Computed values

Within LAK on r²SCAN geometries, ZnO (P63mc) with Ge on 2.08% of the Zn sites (8.8×10²⁰ cm⁻³) (periodic array of neutral dopants, at the undoped r2SCAN lattice, no spin-orbit coupling) (remark: the same calculation in HSE06 missed its lab check) is found to have a conductivity effective mass along c (pristine host, rigid-band model, same electron density) of 0.508 m_e and a conductivity effective mass perpendicular to c (pristine host, rigid-band model, same electron density) of 0.526 m_e. Within ωB97X-D3(BJ), gaseous Htriaz (name: 1,3-diisopropyltriazene) is found to have a maximum N-N bond length of 1.342 angstrom and a r(N–H) of 1.008 angstrom. the reaction Ir(EtCp)(cod)* + O* → Ir(cyclo[C(CHCH3)CHCHCHCH])(cod)* + OH* on Ir(111) precovered with 5.0 O per nm² (1.61 nm² cell, cod: 1,5-cyclooctadiene) was studied in harmonic transition-state theory on RPBE//rev-vdW-DF2 (remark: may be too fast, as any rise to the separated fragments isn't counted), where its lg(kf/s⁻¹) at 200 °C, site-normalised, unit coverages equals 0.9, its lg(kf/s⁻¹) at 300 °C, site-normalised, unit coverages equals 3.1 and its lg(kf/s⁻¹) at 400 °C, site-normalised, unit coverages equals 4.6. NiSi (Pnma, #62) (0.2 atomic percent excess silicon) was studied in RPBE + dilute-defect thermodynamics (remark: the same calculation in r2SCAN missed its lab check on diffusion in compounds), where its effective activation energy of Si vacancy diffusion along the c axis at 300 °C (formation + migration) equals 3.77 eV, its effective activation energy of Ni interstitial diffusion along the c axis at 300 °C (formation + migration) equals 4.13 eV and its effective activation energy of Si interstitial diffusion along the c axis at 300 °C (formation + migration) equals 2.54 eV. Within HSE06-D3(BJ)//r²SCAN+rVV10, the reaction O-TiCl3* + H2O → O-TiCl2(OH)* + HCl (co-reactant's ligand exchange; following O-H* + TiCl4 → O-TiCl3* + HCl; the grafted Ti is bonded to one O and one OH of the surface) on amorphous InGaZnO4 with 6.9 OH per nm² (1.16 nm² cell) (remark: not checked against measurements; one patch of a glass that a learned potential made) is found to have an adsorption energy of the reactant before it reacts (negative values mean binding) of -0.71 eV, a reaction energy from separated reactants to separated products of 0.08 eV, a reaction energy excluding product desorption (separated reactants to adsorbed products) of -0.31 eV and a ΔE_des of the gaseous product of 0.39 eV. Within HISS + transition-state theory with a kT/h prefactor, an unsaturated bond on a C atom bonded to three Si atoms, close to the interface of SiO₂ on the polar faces of 4H-SiC, model 4 (0.8 Å into the 4H-SiC from interface 2, the C face, (000-1), of 4H-SiC against SiO2, total charge 0, reaction: C• + H2 → C-H + H) (remark: one path at one site in one model; the same calculation in HSE06 missed its lab check) is found to have a log₁₀ of the forward reaction rate (s⁻¹) including zero-point energy at 125 °C of 5.9, a log₁₀ of the forward reaction rate (s⁻¹) including zero-point energy at 400 °C of 9.0, a log10 of the ZPE-corrected reverse rate constant in s⁻¹ at 125 °C of 4.9 and a log10 of the ZPE-corrected reverse rate constant in s⁻¹ at 400 °C of 8.4. A substitutional iron atom in diamond cubic Si (charge 0, spin 2, about Cs symmetry, nucleus: Si with 4 Si at 2.34 to 2.36 Å, 3.87 Å from the atom with the most spin, mean of 2 alike) was studied in DD-PBE0 on HSE06 geometries, where its spin density integrated over the atom's Voronoi cell equals 0.028 electrons. the wet-etch step in which aqueous HF₂⁻ breaks the SiH₂-Si bond on a Si(100)-like edge of the H-capped Si10 cage (3 extra explicit H2O, [etchant] = 1 M, associative pathway) was studied in r²SCAN-D4/SMD//B3LYP-D4 (remark: this method missed its lab check; the change with temperature is unreliable; rough, as its top isn't a saddle; B3LYP-D4 and ωB97M-V disagree, so the saddle may be misplaced), where its log10 of the Eyring rate constant per bond (s⁻¹) at 80 °C and 1 M etchant equals -3.0. Within HSE06 (partly with r²SCAN force constants) + T-matrix and Boltzmann transport, the zinc interstitial in β-Si₃N₄ (q = +2, without phonon-carrier scattering, orientational average) (remark: the same calculation in r2SCAN missed its lab check on dopants that give free carriers; the defect's scattering is probably a little low; this method makes the pure crystal's conductivity far too high; a defect's relative effect may be much too large; rough, as an atom is too loosely held to be harmonic) is found to have a defect concentration for a 10% reduction in lattice thermal conductivity at 300 K of 1.1e+19 cm⁻³ and a defect concentration for a 50% reduction in lattice thermal conductivity at 300 K of 2e+20 cm⁻³. An In atom (bonded to 6 O at 2.13 to 2.24 Å) in amorphous multicomponent oxide with In, Ga and Zn cations in a mole ratio of 2:2:1 (pristine, quenched model 5) was studied in HSE06 on r²SCAN geometries (remark: such values missed their lab check, which had only other elements; a learned potential made the glass), where its ¹¹⁵In quadrupolar coupling constant C_Q equals 142 MHz. adsorbed Mo(C₆H₆)₂ on bare Mo(110) (coverage 0.89 per nm², reacted: split into MoC12H11 (on Mo) and H (on Mo), 3 Mo-C and 2 C-H bonds opened and 1 Mo-H bond formed) was studied in rev-vdW-DF2 (remark: the same calculation in r2SCAN+rVV10 missed its lab check; other products may be lower), where its reactive adsorption energy relative to the gas-phase molecule (negative = exothermic) equals -3.75 eV. the CHNH/Ru(101̄5) adsorption system was studied in optB88-vdW//rev-vdW-DF2 (remark: the same calculation in rev-vdW-DF2 missed its lab check), where its formation energy relative to CH₄(g), NH₃(g) and H₂(g) equals 0.39 eV. splitting of chemisorbed CH₂OH into adsorbed CHOH and a hydrogen adatom on Si-terminated Mo₃Si(110) was studied in r²SCAN+rVV10//rev-vdW-DF2 (remark: not checked against measurements), where its reaction energy E_rxn, non-interacting separate adsorbates equals 0.56 eV. the loss of F⁻ from TiHF₃ on gas-phase electron attachment to leave neutral TiHF₂ was studied in r²SCAN-D4//ωB97X-D3(BJ) (remark: not checked against measurements), where its thermochemical threshold at 0 K equals 2.93 eV. Within LAK on r²SCAN geometries, a Ga atom (with a share of the trapped electrons; neighbours O at 1.81, 1.87 and 1.93 Å; nearest metal In at 2.90 Å; 1.49 Å from the defect) at an O vacancy (charge 0; the missing O was bonded to 3 In and 1 Ga; nearest metals Ga at 1.5 Å, In at 1.8 Å, In at 2.3 Å, In at 2.8 Å and In at 3.8 Å) in amorphous In-Ga-Zn oxide (In:Ga:Zn = 4:1:1) (remark: such values missed their lab check; a learned potential made the glass) is found to have a ⁷¹Ga NMR quadrupolar coupling parameter C_Q of -19.9 MHz and an electric field gradient asymmetry parameter of 0.74. Within r²SCAN-D4//ωB97X-D3(BJ), gaseous SiOI (name: iodooxosilicon) (remark: not checked against measurements) is found to have a vertical IP of 9.52 eV, an E(neutral) − E(anion) with both at the neutral equilibrium geometry of 2.49 eV, an adiabatic electron affinity (AEA) of 3.11 eV and an anion VDE of 3.40 eV. Within transition-state theory on rev-vdW-DF2//r²SCAN+rVV10, the reaction HfCp(NMe2)3 → C11H22HfN3* + H* (by C-H scission; HfCp(NMe2)3 = (cyclopentadienyl)tris(dimethylamido)hafnium) at a full inhibitor layer of CF3COOH (bound by CF3COOH → C2OF3* + O* + ½ H2; 3.4 per nm²), less one molecule per cell, on clean tungsten (110) surface (1.48 nm² slab cell, gas phase at 10 Pa) (remark: not checked against measurements; with estimated vibrations) is found to have a log10 of the reactive sticking coefficient at 250 °C of 0.0. Within RPBE//r²SCAN+rVV10, the etch step (*Ge)2GeCl2 + Cl(g) → (*Ge)GeCl3 + *Ge• (Cl• breaking the Ge-Ge back bond; once the site has reacted with 1 Cl2) on Ge(100)-(2×1), with one Cl on each dimer atom (1.28 nm² cell) (remark: not checked against measurements; includes the strain of a crowded layer; the path was followed in a higher electronic state; without the halogen atom's spin-orbit coupling) is found to have a reaction energy from the separated reactants to the product of -1.73 eV. a regular Zn-O bond near the interface of amorphous HfO2 on amorphous InGaZn4O7 (1.9 Å into the amorphous InGaZn4O7 from interface 2, total charge 0, reaction: Zn-O + H2 → Zn-H + H-O) was studied in HISS (remark: one path at one site in one model; may include a change elsewhere in the stack; not checked against measurements), where its EIS − E(site⁰) − E(H₂, gas) equals 0.16 eV, its transition-state energy, ETS, with the bare neutral site and H₂ in the gas phase as the energy zero equals 0.91 eV and its EFS relative to neutral site + H₂(g) equals 0.71 eV. Within r²SCAN with HSE06 band edges, a germanium dopant on a tantalum site in B-Ta₂O₅ (remark: the carriers may be the host's own; a charge may not be stable; a further charge may be stable; this method missed its lab check) is found to have a highest stable charge q of 1 e. The reaction O-H* + Ru(tmm)(CO)3 → O-Ru(CO)3(tmm·H)* (Ru(tmm)(CO)3 = tricarbonyl(trimethylenemethane)ruthenium) at a full inhibitor layer of (3-aminopropyl)triethoxysilane (bound by APTES + H* → SiC7H18NO2* + C2H6O; 1.4 per nm²), less one molecule per cell, on amorphous SiO₂ surface bearing 4.1 OH groups per nm² (slab cell with a surface area of 1.45 nm²) was studied in HSE06-D3(BJ)//r²SCAN+rVV10 (remark: not checked against measurements; one patch of a glass that a learned potential made; the slab has a lower form), where its ΔEr for forming the adsorbed products from the non-interacting reactants equals -0.79 eV. H-covered Al(110) at a coverage of 6.7 H atoms/nm², starting from the clean surface (A = 0.90 nm² per surface cell) was studied in r²SCAN+rVV10 (remark: a rebuilt layer, which a real surface needn't reach; this method missed its lab check on level shifts), where its electron work function equals 4.63 eV and its work function shift with respect to the unmodified surface equals 0.46 eV. The molybdenum interstitial in cubic SrTiO₃ (Pm3̄m, #221) was studied in HSE06 (remark: a lower state may be missing; less sure for a partly filled d or f shell; the host's gap is unsure; this method missed its lab check), where its (4+/5+) thermodynamic transition level above the valence band edge equals 2.12 eV, its (4+/5+) thermodynamic transition level below the conduction band edge equals 1.22 eV, its (2+/4+) thermodynamic transition level above the valence band edge equals 2.62 eV, its (2+/4+) thermodynamic transition level below the conduction band edge equals 0.71 eV, its (1+/2+) thermodynamic transition level above the valence band edge equals 2.83 eV and its (1+/2+) thermodynamic transition level below the conduction band edge equals 0.50 eV. the aqueous cleavage of the Si-Si bond of SiH2(OH)-SiH2BH3⁻ (a cluster model of boron-doped silicon) by OH⁻ (3 further explicit waters, etchant at 1 mol/L, associative path) was studied in DLPNO-CCSD(T)/CBS//B3LYP-D4 plus ωB97M-V/SMD solvation (remark: this method missed its lab check; continuum solvation is poor at so high a charge; B3LYP-D4 and ωB97M-V disagree, so the saddle may be misplaced), where its free energy of activation ΔG_act (25 °C, max. rise from reactants or any prior minimum) equals 95.9 kJ/mol and its log10 of the Eyring rate constant per bond (s⁻¹) at 25 °C and 1 M etchant equals -4.0.